DFT results

At the HISS level, a (10-10) slab of Ga3AuLa3Ge2 (P-62m, no. 189) (12.6-Å-thick slab) (remark: doubtful: it includes the strain energy of another functional's geometry) shows a surface energy of 0.78 J/m^2.